DFT results

Within DD-PBE0 on HSE06 geometries, the oxygen self-interstitial (O<sub>i</sub>) in cassiterite (tin dioxide) (charge +1, spin 1/2, about C1 symmetry, nucleus: Sn with 6 O at 2.04 to 2.09 Å, 3.41 Å from the atom with the most spin) (remark: the isotropic part lacks core polarization) is found to have an isotropic component of the tin-119 hyperfine tensor of -5.11 MHz and an anisotropic ¹¹⁹Sn hyperfine coupling constant b (A∥ = a + 2b) of -0.70 MHz.